Calculated properties

BaAl₂TeO₆ in C2/c (at 600 K) was studied in r2SCAN meta-GGA, where its lattice thermal conductivity within one 100 nm grain (a) equals 1.8 W/(m K), its lattice thermal conductivity within one 100 nm grain (b) equals 1.4 W/(m K) and its lattice thermal conductivity within one 100 nm grain (c) equals 2.2 W/(m K).

Within r2SCAN meta-GGA, ZrSnO₄ in I4̄m2 is found to have a largest Pockels coefficient of 3.40 pm/V, a largest n3r of 26.6 pm/V and a largest n3r over the permittivity along the field of 2.38 pm/V.